Simulation summary

r2SCAN run on monoclinic Sn2Si3C2Ge3 [Cm] finished: DOS near EF (about ±0.2 eV) = 0.087 states/eV per atom
PBE run on hcp Pb(0001) slab [P63/mmc], 14.6 Å film finished: DOS near EF (about ±0.2 eV) = 0.654 states/eV per atom
PBE run on AlAs, film, in (001) orientation,, about 8 Å thick, with In for the outermost Al finished: DOS near EF (about ±0.2 eV) = 0.428 states/eV per atom
LDA run on L10 NiPt(110) slab [P4/mmm], 3.8 Å film finished: DOS near EF (about ±0.2 eV) = 1.826 states/eV per atom, spin polarization near EF = -30.74 %, maximum local spin moment = 0.665 Bohr magnetons
LDA run on hexagonal Cu3Sn(0001) slab [P63/mmc], 6.4 Å film finished: DOS near EF (about ±0.2 eV) = 0.388 states/eV per atom
LDA run on trigonal WMo2CrN4 [P-3m1] finished: DOS near EF (about ±0.2 eV) = 0.470 states/eV per atom, Hill shear modulus = 241.5 GPa, modulus of elasticity (Hill average) = 604.7 GPa, elastic stiffness coefficient c11 = 688.3 GPa, elastic stiffness coefficient c12 = 239.5 GPa, elastic stiffness coefficient c13 = 242.1 GPa
r2SCAN run on TiAs2 [Pnnm], (010) surface, 9.8 Å film finished: DOS near EF (about ±0.2 eV) = 0.671 states/eV per atom
PBEsol run on hexagonal Pb3Sn(0001) slab [P63/mmc], 5.6 Å film (remark: doubtful) finished: DOS near EF (about ±0.2 eV) = 0.596 states/eV per atom
r2SCAN run on NiAs-type IrSn(10-10) slab [P63/mmc], 10.4 Å film finished: DOS near EF (about ±0.2 eV) = 0.420 states/eV per atom
PBEsol run on β′-CuZn finished: DOS near EF (about ±0.2 eV) = 0.245 states/eV per atom, Fermi velocity averaged over the Fermi surface = 13.53 10⁵ m/s
PBE run on orthorhombic Co2PtPd(110) slab [Pmmm], 8.7 Å film finished: DOS near EF (about ±0.2 eV) = 1.266 states/eV per atom, spin polarization near EF = -72.20 %, maximum local spin moment = 1.967 Bohr magnetons
PW91 run on hexagonal WMoN2 [P63/mmc] finished: DOS near EF (about ±0.2 eV) = 0.360 states/eV per atom
r2SCAN run on LiAg, film, in (110) orientation,, about 11 Å thick, with Gd for the outermost Li (remark: doubtful) finished: DOS near EF (about ±0.2 eV) = 0.496 states/eV per atom, spin polarization near EF = 21.68 %
PBEsol run on orthorhombic TaNi3(100) slab, 4.3 Å film (remark: doubtful) finished: DOS near EF (about ±0.2 eV) = 0.765 states/eV per atom
PBE run on rhombohedral PtCuAl4 [R-3m] finished: DOS near EF (about ±0.2 eV) = 0.343 states/eV per atom
r2SCAN run on YGa2, film, in (11-20) orientation,, about 13 Å thick, with Pb for the outermost Ga finished: DOS near EF (about ±0.2 eV) = 0.415 states/eV per atom